With r²SCAN, we obtain for an O atom (bonded to 1 In, 1 Ga and 1 Zn; 3.66 Å from the defect) at an O vacancy (charge 0; the missing O was bonded to 2 Ga and 1 Zn; nearest metals Ga at 1.3 Å, Zn at 1.9 Å, Ga at 2.5 Å, Ga at 3.1 Å and Zn at 3.4 Å) in InGaZnO4 in the amorphous phase (remark: such values missed their lab check; a learned potential made the glass) an electric quadrupole coupling constant C_Q of the O-17 nucleus of 5.21 MHz and a η (EFG) of 0.67.

Calculations on an O atom (bonded to 2 Ga and 2 Zn at 1.84 to 2.24 Å) in non-crystalline In–Ga–Zn oxide with [In]:[Ga]:[Zn] = 1:1:4 (quenched structure 1, no defects) with r²SCAN with semicore states (remark: such values missed their lab check; a learned potential made the glass) yield an electric quadrupole coupling constant C_Q of the O-17 nucleus of 3.56 MHz.